Crystal  Functional  Energy change from the start [eV]
Si: silicon with 1 F and 2 Si added, structure bf5453  DFT-r2SCAN  -0.08